LDA (CP2K, unrelaxed, basis: double-ζ polarised, mesh ang: 28, transmission mesh ang: 130) run on Ru (10-13) grain boundary (structure 2) finished: specific resistance = 0.511 fΩ m²
LDA (SIESTA, on a learned potential's structure, single-ζ) run on Ir Σ3(112) GB + Si (interstitial, site 1) finished: specific resistance = 0.585 fΩ m²
LDA (CP2K, on a learned potential's structure, grid ry: 600, mesh ang: 28, transmission mesh ang: 130) run on a Σ11(332) grain boundary in W with B in hole 2 and N in hole 3 and Si for its roomy atom finished: specific resistance = 2.023 fΩ m²
LDA (CP2K, unrelaxed, basis: double-ζ polarised, grid ry: 600, mesh ang: 28, reach ang: 12, transmission mesh ang: 130) run on Mo Σ3(111) grain boundary finished: specific resistance = 0.809 fΩ m²
LDA (CP2K, on a learned potential's structure) run on W Σ3(112) GB + H (interstitial, site 1) finished: specific resistance = 0.994 fΩ m²
LDA (SIESTA, on a learned potential's structure, single-ζ) run on Σ11(113) grain boundary in copper with carbon occupying interstitial position 2 finished: specific resistance = 0.82 fΩ m²
r²SCAN (CP2K, on a learned potential's structure, mesh ang: 28, transmission mesh ang: 130) run on O-doped Ru (31-40) GB (substitutional, tight site) finished: specific resistance = 0.925 fΩ m²
r²SCAN (our DFT code, on a learned potential's structure, mesh ang: 28, transmission mesh ang: 130) run on Σ11(113) grain boundary in rhodium with boron occupying interstitial position 1 finished: specific resistance = 0.351 fΩ m²